Simulation summary

We ran r²SCAN on Pd2 Sr1 Zn9 (space group I4₁/amd) and found that its density of states at the Fermi energy is 0.49 per eV per atom.
When Au1 Pd6 Sn1 (space group C2/m) is calculated with r²SCAN, the density of states at the Fermi energy is 0.58 per eV per atom.
When Au4 Hf1 Zn3 (space group P4/mmm) is calculated with r²SCAN, the density of states at the Fermi energy is 0.37 per eV per atom.
We ran r²SCAN on ZnSc3N2 (space group P63/mmc) and found that its density of states at the Fermi energy is 0.50 per eV per atom.
We ran r²SCAN on Ti5 V1 Zn4 (space group P4/mmm) and found that its density of states at the Fermi energy is 0.42 per eV per atom.
When Os2 Si2 Tm1 (space group I4/mmm) is calculated with r²SCAN, the density of states at the Fermi energy is 0.53 per eV per atom.
When Ge4 Ir1 Pd3 Sr2 (space group P-4m2) is calculated with r²SCAN, the density of states at the Fermi energy is 0.45 per eV per atom.
When B1 Ca1 Ir1 (space group P-6m2) is calculated with r²SCAN, the density of states at the Fermi energy is 0.36 per eV per atom.
When tetragonal BaGd₂Mn₂O₇ (space group P4₂/mnm) is calculated with r2SCAN+U, the density of states at the Fermi energy is 0.089 per eV per atom.
When low-temperature phase manganese bismuthide is calculated with r²SCAN, the density of states at the Fermi energy is 0.38 per eV per atom.
We ran r²SCAN on Ga1 Ni4 Y1 (space group P-6m2) and found that its density of states at the Fermi energy is 0.64 per eV per atom.
We ran r²SCAN on Zr2Ni6Ge (space group P-3m1) and found that its density of states at the Fermi energy is 0.67 per eV per atom.
We ran r²SCAN on La3 Li2 Pb4 (space group C2/m) and found that its density of states at the Fermi energy is 0.43 per eV per atom.
We ran r²SCAN on Ga3 La2 Pt4 Sc1 (space group P-4m2) and found that its density of states at the Fermi energy is 0.61 per eV per atom.
When Pd3Cu (space group Imm2) is calculated with r²SCAN, the density of states at the Fermi energy is 1.05 per eV per atom.
When Ba1 Pt1 Zn4 (space group Pmma) is calculated with r²SCAN, the density of states at the Fermi energy is 0.49 per eV per atom.
When Mg3 Sn4 (space group R-3m) is calculated with r²SCAN, the density of states at the Fermi energy is 0.42 per eV per atom.
When Ce3Pa2PuN6 (space group C2/m) is calculated with r²SCAN, the density of states at the Fermi energy is 0.60 per eV per atom.
When ZrIr3B2 (space group P6/mmm) is calculated with r²SCAN, the density of states at the Fermi energy is 0.35 per eV per atom.
We ran r²SCAN on Au1 Ga3 Y2 (space group Cm) and found that its density of states at the Fermi energy is 0.45 per eV per atom.
When fluorite-type copper dialuminide (space group Fm-3m) is calculated with r²SCAN, the density of states at the Fermi energy is 0.27 per eV per atom.
We ran r²SCAN on Ca8MgCu2 (space group C2/m) and found that its density of states at the Fermi energy is 0.73 per eV per atom.
When Mn6AlSi (space group P4/mmm) is calculated with r²SCAN, the density of states at the Fermi energy is 0.55 per eV per atom.
We ran r²SCAN on Nb2 Ta5 W5 (space group C2/m) and found that its density of states at the Fermi energy is 0.81 per eV per atom.